According to r2SCAN, LaBrI2 (P21/m) has a lowest zone-center optical phonon frequency (negative if imaginary) of 55.36 cm^-1, an average electronic part of the relative permittivity of 4.778 and a n∞ (orientational average) of 2.186.